First-principles data

LiHgC12 in P6/mmm, hexagonal, on the lattice of LiZnC12 by r²SCAN -> density of states N(E) averaged over approximately E_F ± 0.4 eV 0.125 states/eV per atom
HfTa3Cr2C6 in C2, spins ferromagnetic by PBE -> density of states N(E) averaged over approximately E_F ± 0.4 eV 0.417 states/eV per atom, spin polarization near E_F 29.45 %, maximum spin magnetic moment on a single atom 1.959 Bohr magnetons
SnSi7 in P2_1/m, monoclinic, -1.6% uniaxial strain along [001] by LDA -> density of states N(E) averaged over approximately E_F ± 0.4 eV 0.118 states/eV per atom, E(ε) − E(0) 2.240 meV per atom, stress along the uniaxial loading direction (positive for tension) -2.228 GPa
Fe2CoNi in P4/mmm, tetragonal by r²SCAN -> density of states N(E) averaged over approximately E_F ± 0.4 eV 0.715 states/eV per atom, spin polarization near E_F -64.66 %, maximum spin magnetic moment on a single atom 3.194 Bohr magnetons